DFT results

cubic BAs in F-43m, W on B's site, in the growth that favours it most, with chemical potentials relative to the elements of -0.61 eV for W and -0.24 eV for B | r2SCAN with HSE06 band edges (remark: not checked against measurements) | charge-state +1 formation energy (E_F at the VB maximum) 5.38 eV | charge-state 0 formation energy (E_F at the VB maximum) 5.99 eV | charge-state -1 formation energy (E_F at the VB maximum) 7.11 eV | charge-state -2 formation energy (E_F at the VB maximum) 8.93 eV | formation energy (E_F = E_g/2) 5.99 eV
alpha-tin(II) oxide in P4/nmm, Y_{Sn} defect, μ_Y = 0 eV and μ_Sn = 0 eV, referenced to the elements | r2SCAN+rVV10 with HSE06 band edges (remark: an unsure finite-size correction; not checked against measurements) | charge-state +1 formation energy (E_F at the VB maximum) -4.07 eV | formation energy (E_F = E_g/2) -3.94 eV
2H-molybdenum(IV) selenide, Ti_{Mo} defect, dopant-favourable growth limit, (Δμ_Ti, Δμ_Mo) = (-3.93, -2.27) eV with respect to the elements | r2SCAN+rVV10 with HSE06 band edges (remark: a lower state may be missing; not checked against measurements) | charge-state 0 formation energy (E_F at the VB maximum) 1.09 eV
trigonal yttrium oxide fluoride, P_{F} defect, dopant-favourable growth limit, (Δμ_P, Δμ_F) = (-0.05, -4.93) eV with respect to the elements | r2SCAN with HSE06 band edges (remark: not checked against measurements) | charge-state +2 formation energy (E_F at the VB maximum) -1.67 eV | charge-state +1 formation energy (E_F at the VB maximum) 1.84 eV | charge-state 0 formation energy (E_F at the VB maximum) 5.19 eV | charge-state -1 formation energy (E_F at the VB maximum) 9.14 eV | charge-state -2 formation energy (E_F at the VB maximum) 13.31 eV | formation energy (E_F = E_g/2) 4.97 eV
2H-moly disulfide in P6₃/mmc, Mn_{Mo} defect, dopant-favourable growth limit, (Δμ_Mn, Δμ_Mo) = (-2.13, -2.57) eV with respect to the elements | r2SCAN+rVV10 with HSE06 band edges (remark: a lower state may be missing; not checked against measurements) | charge-state +1 formation energy (E_F at the VB maximum) 1.44 eV
α-tellurium(IV) oxide, Si_{Te} defect, dopant-favourable growth limit, (Δμ_Si, Δμ_Te) = (-5.89, 0) eV with respect to the elements | r2SCAN with HSE06 band edges (remark: not checked against measurements) | charge-state 0 formation energy (E_F at the VB maximum) 1.82 eV | charge-state -1 formation energy (E_F at the VB maximum) 5.15 eV | charge-state -2 formation energy (E_F at the VB maximum) 8.18 eV | formation energy (E_F = E_g/2) 1.82 eV
monoclinic gallium sesquioxide, Cu_{Ga} defect, 4i Wyckoff site, 6 O neighbours, mean distance 2.00 Å, most favourable growth conditions, Δμ_Cu = -0.47 eV and Δμ_Ga = -3.57 eV relative to the elemental phases | r2SCAN with HSE06 band edges (remark: not checked against measurements) | charge-state 0 formation energy (E_F at the VB maximum) 0.95 eV | charge-state -1 formation energy (E_F at the VB maximum) 3.60 eV | charge-state -2 formation energy (E_F at the VB maximum) 8.41 eV | formation energy (E_F = E_g/2) 0.95 eV
cassiterite (tin(IV) oxide), Asᵢ defect, chemical potentials referenced to the elemental phases | DFT-HSE06 (remark: a lower state may be missing; an unsure finite-size correction; not checked against measurements) | charge-state +5 formation energy (E_F at the VB maximum) -5.65 eV